First-principles data

When GaSc2AlB2N6 in Cm is calculated with PBE (remark: doubtful: the cell and its end members may not have kept one structure), the mixing energy relative to GaAl3B2N6 and GaSc3B2N6 in the Cm structure is -51.91 meV per atom.